Computed values

bond cleavage in (CH3)3CNH2* to yield CH3C(CH2)(CH3)NH2* and H* on Mo(110) with an acetylacetonate adlayer of 2.3 ligands nm⁻², 1.75 nm² cell, acac: acetylacetonate by rev-vdW-DF2 (remark: this method missed its lab check on clean surfaces' barriers; the layer has a lower arrangement that the search missed; any barrier to entering the layer is left out) => apparent activation energy relative to the gas-phase reactant -0.17 eV
surface reaction CH3CH2I(ads) → C2H5(ads) + I(ads) on Cp-covered Ru(0001) (1.9 Cp nm⁻²), A = 1.59 nm² by r²SCAN+rVV10//rev-vdW-DF2 (remark: the same calculation in rev-vdW-DF2 missed its lab check on clean surfaces' barriers; any barrier to entering the layer is left out; further bonds break past the saddle) => apparent activation energy relative to the gas-phase reactant -1.33 eV
reaction Rh(Me-amd)(CO)2* → Rh(CH3NC(CH3)NCH2)(CO)2* + H* on Rh(111) precovered with 5.1 C2H5 per nm², 1.57 nm² cell, Me-amd: N,N'-dimethylacetamidinate by rev-vdW-DF2 (remark: this method missed its lab check on clean surfaces' barriers; any barrier to entering the layer is left out) => apparent activation energy relative to the gas-phase reactant -0.53 eV
dissociation step *CH3OH → *CH3 + *OH on Cl/Ir(111) with 7.8 Cl atoms per nm² already on the surface, A = 1.03 nm² by RPBE//rev-vdW-DF2 (remark: the search may have missed a lower arrangement of the layer; a lower path, on which other bonds change too, may exist) => apparent activation energy relative to the gas-phase reactant 3.23 eV, change in transition-state energy from the clean surface, with both energies relative to the gas 0.99 eV